DFT results

PBEsol run on SrCaRuTaO6 (F-43m) finished: density of electronic states g(E) within roughly 0.2 eV on either side of the Fermi level = 0.340 states/eV per atom, degree of spin polarisation around E_F = -56.51 %, largest on-site spin moment = 0.691 μB
vdW-DF-cx run on TiO2-II (Pbcn), biaxially strained by +3% in the (010) plane finished: harmonic mean of the directional hole effective masses = 1.542 mₑ, strain energy per atom = 20.77 meV/atom, average in-plane stress (σ_xx + σ_yy)/2 (tensile > 0) = 10.79 GPa [experimental value: unstrained TiO2 (anatase, I41/amd): hole mass = 0.8 m_e]
r2SCAN run on Al4P3As (Cm), -1.2% [010] uniaxial strain finished: unit-cell edge length a = 12.96 angstrom, b = 3.858 angstrom, length of lattice vector c = 6.789 angstrom, theoretical density = 2.736 g cm⁻³, average nearest-neighbor distance ⟨d_NN⟩ = 2.374 angstrom, shortest center-to-vertex distance in the As coordination polyhedron = 2.420 angstrom
PBE run on LuTiSi (P4/nmm) finished: wavenumber of the lowest-lying optical phonon at the Brillouin zone centre (negative if imaginary) = 92.00 cm^-1
MACE-MPA-0 (machine-learned potential) run on Ni (Im-3m) (remark: doubtful: the cell is unstable against strain in DFT) finished: single-crystal elastic constant C11 = 181.4 GPa, single-crystal elastic constant C12 = 219.6 GPa, single-crystal elastic constant C44 = 159.0 GPa
PET-MAD-S 1.6 (machine-learned potential) run on α-ZnSO4, biaxially strained by -2% in the (100) plane finished: strain energy per atom = 3.204 meV/atom, average in-plane stress (σ_xx + σ_yy)/2 (tensile > 0) = -2.286 GPa
GFN1-xTB (tight binding) run on SnSi5C4Ge2 (P3m1) finished: density of electronic states g(E) within roughly 0.4 eV on either side of the Fermi level = 0.105 states/eV per atom
PBE run on In3GaAlSb5 (Cm), biaxially strained by +3% in the (100) plane finished: strain energy per atom = 14.01 meV/atom, average in-plane stress (σ_xx + σ_yy)/2 (tensile > 0) = 2.166 GPa
PBEsol run on Nb2MnFe (P4/mmm), constrained to the V2MnFe lattice finished: net magnetization = 0.11 μB per atom
PBEsol run on LaH2 (Fm-3m), constrained to the LuH2 lattice finished: wavenumber of the lowest-lying optical phonon at the Brillouin zone centre (negative if imaginary) = 1238 cm^-1
PBEsol run on CuInC2O6 (R-3), +2.25% biaxial strain in the (0001) plane, other dimensions held finished: calculated smallest direct gap = 0.168 eV
HSE06 run on PdSeO3, sheet, +3% biaxial strain in its plane finished: calculated smallest direct gap = 3.347 eV